First-principles data

formula; case; method; remark; trap energy above the o-HfO₂ valence band maximum, +1/0 transition [eV]; trap energy above the o-HfO₂ valence band maximum, 0/-1 transition [eV]; trap energy above the o-HfO₂ valence band maximum, -1/-2 transition [eV]
interface-adjacent O vacancy for o-HfO₂(100) on a-SiO₂; 3.0 Å into the orthorhombic HfO2 from interface 2, at a site bonded to 4 Hf; r²SCAN; "one site in one model; a metastable level in HSE06; the same calculation in HSE06 missed its lab check"; 3.27; 4.51; 4.27